DFT results

Compound	Space group	Theory	Result
ZnIn2CrO6	P1	r2SCAN+U	mean Bader charge (Zn) 1.36 e; mean Bader charge (In) 1.97 e; mean Bader charge (Cr) 2.07 e; mean Bader charge (O) -1.23 e
HfZr2Al	P4/mmm	DFT-r2SCAN	mean Bader charge (Hf) 0.18 e; mean Bader charge (Zr) 0.48 e; mean Bader charge (Al) -1.15 e
AcAu3Si	I4mm	DFT-r2SCAN	mean Bader charge (Ac) 1.90 e; mean Bader charge (Au) -0.86 e; mean Bader charge (Si) 0.67 e
Ti6NiP2	P-62m	DFT-r2SCAN	mean Bader charge (Ti) 1.06 e; mean Bader charge (Ni) -2.27 e; mean Bader charge (P) -2.05 e
Sc2TiNiIr2Al3	Amm2	DFT-r2SCAN	mean Bader charge (Sc) 1.56 e; mean Bader charge (Ti) 1.47 e; mean Bader charge (Ni) -3.05 e; mean Bader charge (Ir) -2.79 e; mean Bader charge (Al) 1.35 e
Np2ZrS6	C2/m	r2SCAN+rVV10	mean Bader charge (Np) 2.03 e; mean Bader charge (Zr) 2.22 e; mean Bader charge (S) -1.05 e
Cu2PuO2(PO4)2	C2/m	r2SCAN+U	mean Bader charge (Cu) 1.32 e; mean Bader charge (Pu) 2.85 e; mean Bader charge (P) 3.89 e; mean Bader charge (O) -1.33 e
Y4PTeS2	P2/m	DFT-r2SCAN	mean Bader charge (Y) 1.73 e; mean Bader charge (P) -2.08 e; mean Bader charge (Te) -1.44 e; mean Bader charge (S) -1.71 e
Ba2TaVS6	C2/m	DFT-r2SCAN	mean Bader charge (Ba) 1.55 e; mean Bader charge (Ta) 2.20 e; mean Bader charge (V) 1.55 e; mean Bader charge (S) -1.14 e
SrCoZr2N4	Cmcm	DFT-r2SCAN	mean Bader charge (Sr) 1.48 e; mean Bader charge (Co) 0.88 e; mean Bader charge (Zr) 2.29 e; mean Bader charge (N) -1.73 e
Ag5ZnGa8	I-4	DFT-r2SCAN	mean Bader charge (Ag) -0.21 e; mean Bader charge (Zn) 0.02 e; mean Bader charge (Ga) 0.13 e
Zr3NiGe3	C2/m	DFT-r2SCAN	mean Bader charge (Zr) 1.41 e; mean Bader charge (Ni) -0.71 e; mean Bader charge (Ge) -1.17 e
Pb4VSb3O13	Cm	r2SCAN+U	mean Bader charge (Pb) 1.39 e; mean Bader charge (V) 2.02 e; mean Bader charge (Sb) 3.08 e; mean Bader charge (O) -1.29 e
Mo2Ru6B	Fm-3m	DFT-r2SCAN	mean Bader charge (Mo) 0.89 e; mean Bader charge (Ru) -0.29 e; mean Bader charge (B) -0.05 e
Sc3Ru3GeAs2	P-62m	DFT-r2SCAN	mean Bader charge (Sc) 1.61 e; mean Bader charge (Ru) -0.70 e; mean Bader charge (Ge) -0.16 e; mean Bader charge (As) -1.29 e
CaCdSn	P-62m	DFT-r2SCAN	mean Bader charge (Ca) 1.37 e; mean Bader charge (Cd) -0.14 e; mean Bader charge (Sn) -1.23 e
Sc2Ni3Pt3	Pmmm	DFT-r2SCAN	mean Bader charge (Sc) 1.63 e; mean Bader charge (Ni) -0.13 e; mean Bader charge (Pt) -0.96 e
Rb3In(OH)6	R-3c	DFT-r2SCAN	mean Bader charge (Rb) 0.87 e; mean Bader charge (In) 1.96 e; mean Bader charge (O) -1.27 e; mean Bader charge (H) 0.51 e
MnRhGe	P63/mmc	DFT-r2SCAN	mean Bader charge (Mn) 0.83 e; mean Bader charge (Rh) -0.84 e; mean Bader charge (Ge) 0.02 e
C32H30Cu2N6O6	P-1	r2SCAN+rVV10	mean Bader charge (N) -1.31 e; mean Bader charge (H) 0.10 e; mean Bader charge (Cu) 1.12 e; mean Bader charge (C) 0.32 e; mean Bader charge (O) -1.25 e
Sr2YPtO6	P21/c	DFT-r2SCAN	mean Bader charge (Sr) 1.62 e; mean Bader charge (Y) 2.18 e; mean Bader charge (Pt) 1.83 e; mean Bader charge (O) -1.21 e
praseodymium oxybromide	P4/nmm	DFT-r2SCAN	mean Bader charge (Pr) 2.16 e; mean Bader charge (O) -1.39 e; mean Bader charge (Br) -0.77 e
Ba2IrPt3Sb4	P-4m2	DFT-r2SCAN	mean Bader charge (Ba) 1.31 e; mean Bader charge (Ir) -0.87 e; mean Bader charge (Pt) -1.02 e; mean Bader charge (Sb) 0.32 e
Ca3RhAl3Si2	P-62m	DFT-r2SCAN	mean Bader charge (Ca) 1.32 e; mean Bader charge (Rh) -2.80 e; mean Bader charge (Al) 1.04 e; mean Bader charge (Si) -2.15 e